With r²SCAN, we obtain for monoclinic magnesium chromium oxide MgCrO4 (C2/m) a shear modulus G of 43 GPa and a Young's modulus of elasticity of 112 GPa.